Within DFT-r2SCAN, trigonal Zr₃C₂Te [P-3m1, #164] is found to have an elongation of the equilibrium shape of 1, a flatness of the equilibrium shape of 1.96, a share of the equilibrium shape on its main form of face of 60 %, a mean surface energy of the equilibrium shape of 0.95 J/m², a formation energy of a 5 nm particle of -0.829 eV per atom and a sphericity of the equilibrium shape of 0.79.

triclinic PbP₂O₇ [P-1, #2] was studied in G₀W₀@r²SCAN, where its calculated band gap by G0W0 equals 5.04 eV.